Compound  Symmetry  System  Method  Remark  Result
the gas-phase ligand exchange IrCl3 + BH3 → IrHCl2 + BH2Cl  -  -  CCSD(T)//ωB97X-D3(BJ)  not checked against measurements; a large T1 diagnostic; strong spin-orbit coupling is left out  enthalpy change of the reaction at 298 K -120.7 kJ mol⁻¹
TiO2/GeO2 superlattice (rutile phase, (110) stacking)  -  1 and 1 cation planes in turn, stress-free, space group Pmmm, the ideal rutile cell's axes a ≤ b, single domain at 0 K and fixed strain  r2SCAN+rVV10 with PBEsol's Born charges and ε∞  this method missed its lab check; functionals disagree on whether it's polar; undoped rutile TiO2 comes out much too soft  lowest principal static dielectric constant 27.4; intermediate principal value of the static permittivity tensor 50.1; static relative permittivity εr (maximum principal value) 304
an isolated pair of neutral Cr and Nb atoms  -  lowest electronic state found, relative to the separate atoms  scalar-relativistic MP2  not checked against measurements; less sure, as one determinant describes the pair poorly; far from CCSD(T), as second order isn't enough  interaction potential at an internuclear distance of 1.4 Å -1.127 eV; interaction potential at an internuclear distance of 1.5 Å -7.565 eV; interaction potential at an internuclear distance of 1.6 Å -11.24 eV
3C-SiC  F-43m  Ni on Si's site, charge +2, no free-carrier scattering  HSE06 (partly with r2SCAN force constants) + T-matrix and Boltzmann transport  the same calculation in r2SCAN missed its lab check on dopants that give free carriers; the defect's scattering is probably a little low; may not be converged in the phonon mesh; from a small supercell, whose images affect the defect strongly  critical defect concentration for a 10% drop in κL at 300 K 4.2e+18 per cm³; critical defect concentration for a 50% drop in κL at 300 K 8.1e+19 per cm³
native oxide of Co metal (wurtzite CoO(0001) model, 5.7 bridging OH groups per nm²)  -  reaction aniline → NHPh* + H* (by N-H scission), 1.40 nm² surface unit cell  r2SCAN+rVV10  this method missed its lab check on barriers; a lower path may exist; includes a rearrangement of the surface  transition-state energy relative to the adsorbed state 0.94 eV
gas-phase reaction ZnH(nPr) → ZnH + nPr  -  -  a collision-limit estimate on ωB97M-V//PBE0-D3(BJ)  not checked against measurements  log10 of an upper bound on the high-pressure rate constant in s⁻¹ at 200 °C -13.4; log10 of an upper bound on the high-pressure rate constant in s⁻¹ at 300 °C -7.9; log10 of an upper bound on the high-pressure rate constant in s⁻¹ at 400 °C -4.0
gaseous MeN=CH2  -  name: N-methylmethanimine  B2GP-PLYP-D3(BJ)//ωB97X-D3(BJ)  -  vertical ionization energy 9.91 eV; adiabatic IP 8.99 eV
F in place of one Rh atom 0.2 Å below the Al/Rh-terminated RhAl(110) surface  -  F relaxes off the site  r2SCAN+rVV10 on rescaled rev-vdW-DF2 geometries  the same calculation in rev-vdW-DF2 missed its lab check on pure metals  formation energy of substitutional F on the Rh site relative to HF(g) − 1/2 H2(g) and Rh(s) 0.47 eV; segregation energy relative to the equivalent site 4.3 Å below the surface (negative if this site is favored) -2.89 eV
monoclinic HfO2  P2_1/c, no. 14  zirconium at the hafnium position (Zr(Hf)), lowest-energy structure taken separately for each charge  HSE06 hybrid DFT  the supercell may bias an open shell's anisotropy; not checked against measurements  formation enthalpy change ΔHf of the defect (q = -1, EF = E_VBM) at -1.5% hydrostatic volumetric strain 75 meV; formation enthalpy change ΔHf of the defect (q = -1, EF = E_VBM) at +1.5% hydrostatic volumetric strain -56 meV; E_form(ε_biax = -2%) − E_form(ε_biax = 0), (001) plane, q = -1, EF = EV 163 meV; E_form(ε_biax = +2%) − E_form(ε_biax = 0), (001) plane, q = -1, EF = EV -136 meV; ΔE^f (q = -1, EF = Ev, σ ∥ [100], ε = -1%) 68 meV; ΔE^f (q = -1, EF = Ev, σ ∥ [100], ε = +1%) -67 meV
amorphous In-Ga oxide (In:Ga = 2:1)  -  O atom (bonded to 2 In and 1 Ga; 1.87 Å from the defect) at interstitial H (charge +1; as a hydroxyl; nearest metals In at 2.5 Å, In at 2.6 Å, Ga at 2.6 Å, In at 2.6 Å and In at 2.7 Å)  r2SCAN meta-GGA  such values missed their lab check; a learned potential made the glass  ¹⁷O quadrupolar coupling constant C_Q -3.80 MHz; quadrupole asymmetry parameter η 0.78
vacancy-compensated Bi-doped Pca2₁ HfO2, Bi on 12.5% of cation sites and vacancies on 3.12% of O sites  -  zero stress, one Hf28Bi4O62 SQS supercell, coherent switching path through the t-phase  HSE06 on r2SCAN+rVV10 geometries  not checked against measurements  polarization reversal barrier 68.3 meV per formula unit
splitting of chemisorbed PF3 into adsorbed PF2 and a fluorine adatom on Si-terminated Mo3Si(110)  -  -  RPBE//rev-vdW-DF2  not checked against measurements  energy change of the surface reaction, each species adsorbed on its own -0.20 eV
gas-phase reaction PH3 + H2O → PH2(OH) + H2  -  -  ωB97M-V//PBE0-D3(BJ)  not checked against measurements  reaction enthalpy ΔHr at T = 298 K 30.5 kJ mol⁻¹; free energy change ΔG for the reaction at 298 K, 1 bar 36 kJ mol⁻¹; free energy change ΔG for the reaction at 500 K, 1 bar 39 kJ mol⁻¹; free energy change ΔG for the reaction at 700 K, 1 bar 41 kJ mol⁻¹
gaseous MnOCl⁺  -  sextet, rearranged, cation of: chlorooxomanganese  ωB97X-D3(BJ)  a ground state's spin is unsure  harmonic frequency 1 of 3 (lowest to highest) 208 cm^-1; harmonic frequency 2 of 3 (lowest to highest) 636 cm^-1; harmonic frequency 3 of 3 (lowest to highest) 730 cm^-1
α-cristobalite SiO2(101) with single silanols (one OH per surface Si) at 4.9 per nm²  -  reaction O-TaCl4* + BH3 → O-TaHCl3* + BH2Cl (ligand swap with a co-reactant; following O-H* + TaCl5 → O-TaCl4* + HCl; the grafted Ta is bonded to one O and one OH of the surface), surface cell area 1.63 nm²  transition-state theory on RPBE//r2SCAN+rVV10  not checked against measurements; the products lie above the transition state; the saddle may be that of another motion  log10 of the rate in s⁻¹ per unoccupied site for gas-phase reactant at 1 Torr crossing the barrier at 100 °C -0.7; log10 of the rate in s⁻¹ per unoccupied site for gas-phase reactant at 1 Torr crossing the barrier at 200 °C 0.3; log10 of the rate in s⁻¹ per unoccupied site for gas-phase reactant at 1 Torr crossing the barrier at 300 °C 1.0; log10 of the rate in s⁻¹ per unoccupied site for gas-phase reactant at 1 Torr crossing the barrier at 400 °C 1.6; log10[k(100 °C)/s⁻¹], starting from the adsorbed state 5.5; log10[k(200 °C)/s⁻¹], starting from the adsorbed state 7.5
the reaction AlH(CH3)* → AlH* + CH3* on Al/Ir-terminated IrAl(110)  -  -  rev-vdW-DF2  this method puts whole depositions too far uphill; a bond is so stretched that an adsorbate may be little more than its pieces  energy change of the surface reaction, each species adsorbed on its own 0.85 eV
the gas-phase dissociation AlH(NEt2)⁺ → Al(NEt2) + H⁺  -  -  ωB97M-V//ωB97X-D3(BJ)  not checked against measurements  0 K dissociation energy 9.16 eV
(2×2)-O/Ru(0001) (0.25 ML, hcp hollow)  -  reacted InCl3 (split into In (on Ru) and 3 × Cl (on Ru)), areal coverage of 0.99 per square nanometer  r2SCAN on r2SCAN+rVV10 geometries  other products may be lower  work function of the adsorbate-covered surface 5.47 eV
dissociation of gaseous BF2(NH2) into BF2 and NH2  -  -  PBE0-D3(BJ)//ωB97X-D3(BJ)  not checked against measurements  0 K bond dissociation energy 5.69 eV
ZnO  P63mc  inversion domain boundary of the type IDB* on (11-20)  r2SCAN meta-GGA  not checked against measurements  fault energy per unit area 193 mJ/m²
V_O in a-In-Ga-O (In:Ga = 1:5)  -  number of atoms: 180, sample index: 8  HISS + transition-state theory with r2SCAN prefactors  a learned potential made the glass; not checked against measurements  log10 of the effective defect diffusivity in cm²/s at 100 °C, Fermi level at the conduction band minimum, including trapping at charge 0 -25.7; log10 of the effective defect diffusivity in cm²/s at 200 °C, Fermi level at the conduction band minimum, including trapping at charge 0 -20.3; log10 of the effective defect diffusivity in cm²/s at 300 °C, Fermi level at the conduction band minimum, including trapping at charge 0 -16.7; log10 of the effective defect diffusivity in cm²/s at 400 °C, Fermi level at the conduction band minimum, including trapping at charge 0 -14.3
the gas-phase reaction Ge(NMe2)2(OiPr)2 → Ge(NMe2)(OiPr)2 + NMe2  -  -  PBE0-D3(BJ)  -  length of the Ge-N bond to the dissociating ligand before dissociation 1.801 Å; Σ(Wiberg-Mayer bond orders) to the leaving ligand 0.87; k_rel (relaxed force constant) of the bond undergoing dissociation 368 N/m; Bader fragment charge of the leaving ligand before dissociation -0.52 e; electronic dissociation energy to frozen fragments 334 kJ mol⁻¹
InP  F-43m, no. 216  stretched along [111] with all other stress components relaxed to a constant 2 GPa hydrostatic tension, stress and strain in excess of their hydrostatic values  r2SCAN meta-GGA  -  bond distance r_In–P (bond with the largest elongation, ε_tensile = 12.5%) 2.861 Å; bond distance r_In–P (bond with the largest elongation, ε_tensile = 15%) 2.962 Å; bond distance r_In–P (bond with the largest elongation, ε_tensile = 16.2%) 3.019 Å; bond distance r_In–P (bond with the largest elongation, ε_tensile = 17.5%) 3.082 Å
hydroxylated α-Al2O3(0001), with 15.3 bridging OH per nm²  -  reaction (O)2Al(OiPr)* + H2O → (O)2Al(OH)* + iPrOH (co-reactant's ligand exchange; following O-H* + AlMe2(OiPr) → O-AlMe(OiPr)* + CH4 and then O-H* + O-AlMe(OiPr)* → (O)2Al(OiPr)* + CH4; the grafted Al is bonded to one Al, two O and one OH of the surface), 1.37 nm² cell  rev-vdW-DF2//r2SCAN+rVV10  not checked against measurements  E_ads before reaction (negative = bound) -0.71 eV; energy of reaction between isolated reactants and isolated products 0.13 eV; reaction energy ΔE, separated reactants → adsorbed products (before desorption) -0.47 eV; desorption energy of the gas-phase product 0.60 eV